Computed values

Calculations on a substitutional selenium impurity at the iodine site in cesium calcium iodide CsCaI3 (No. 167) (substituted fraction x = 1/18) with DFT (PBEsol) yield a net spin moment of the cell of 1 μB and a largest spin moment on one atom of 0.590 μB.
Calculations on a substitutional lithium impurity at the germanium site in rutile GeO2 (substituted fraction x = 1/8) with r2SCAN+D3(BJ) yield a net spin moment of the cell of 3 μB and a largest spin moment on one atom of 0.370 μB.
With DFT-LDA, we obtain for a substitutional fluorine impurity at the oxygen site (site 2 of 3) in BaO6Cl2 (No. 43) (substituted fraction x = 1/24) a net spin moment of the cell of 1 μB and a largest spin moment on one atom of 0.390 μB.
With r2SCAN meta-GGA, we obtain for a neutral O vacancy (4-fold site) in ScNiAlO4 (Imma) (28-atom cell) (remark: not the ground state) a net spin moment of the cell of 8 μB and a largest spin moment on one atom of 1.667 μB.
Calculations on a substitutional manganese impurity at the titanium site in C11b Ti2Pd (substituted fraction x = 1/18) with r2SCAN meta-GGA (remark: doubtful) yield a net spin moment of the cell of 2.3 μB.
Calculations on a neutral tungsten antisite on the sodium site (site 2 of 3) in sodium lithium tungsten oxide Na3LiWO5 (No. 2) (40-site supercell) with r2SCAN meta-GGA yield a net spin moment of the cell of 1 μB.
With r2SCAN meta-GGA, we obtain for a substitutional aluminum impurity at the magnesium site in BaMgSiS4 (No. 11) (substituted fraction x = 1/4) a net spin moment of the cell of 1 μB and a largest spin moment on one atom of 0.290 μB.
With AM05, we obtain for a substitutional lithium impurity at the tungsten site in tetragonal WO3 (No. 129) (substituted fraction x = 1/8) (remark: doubtful: the moment doesn't fit the electron count, so bands are partly filled on this k-mesh) a net spin moment of the cell of 1.986 μB and a largest spin moment on one atom of 1.218 μB.
Calculations on a substitutional tungsten impurity at the zinc site in zinc telluride ZnTe (No. 181) (substituted fraction x = 1/12) with r2SCAN meta-GGA yield a net spin moment of the cell of 4 μB and a largest spin moment on one atom of 2.713 μB.
Calculations on a substitutional palladium impurity at the tantalum site in fergusonite YTaO4 (No. 15) (substituted fraction x = 1/4) with MS2 yield a net spin moment of the cell of 1 μB and a largest spin moment on one atom of 0.277 μB.
With r2SCAN meta-GGA, we obtain for a neutral Mn-on-Se antisite in MnNiSe2O8 (P-3m1) (36-atom cell) (remark: not the ground state) a net spin moment of the cell of 22 μB and a largest spin moment on one atom of 4.422 μB.
With DFT-LDA, we obtain for Na substituting for Ca in CaGa2O4 (Fd-3m) (1 in 4) a net spin moment of the cell of 1 μB and a largest spin moment on one atom of 0.183 μB.